DFT results

compound, functional, electron barrier from the first layer into the second [eV], hole barrier from the first layer into the second [eV], calculated first layer's gap [eV], calculated second layer's gap [eV]
"InP/InAs1−xPx (x = 0.5) heterojunction, pseudomorphic on InAs0.25P0.75(001)", HSE06 + spin-orbit coupling, -0.228, -0.242, 1.30, 0.825
"GaAs/GaAs1−xPx (x = 0.5625) heterojunction, pseudomorphic on GaAs0.4375P0.5625(001)", HSE06 + spin-orbit coupling, 0.241, 0.365, 1.42, 2.02
"In0.375Al0.5Ga0.125As/In0.375Ga0.625As0.8125Sb0.1875 heterojunction, pseudomorphic on InP(001)", HSE06 + spin-orbit coupling, -0.437, -0.433, 1.38, 0.505
"InxGa1−xAs (x = 0.4375)/InxAl1−xP (x = 0.4375) heterojunction, pseudomorphic on In0.375Al0.625As(001)", HSE06 + spin-orbit coupling, 0.505, 0.628, 0.719, 1.85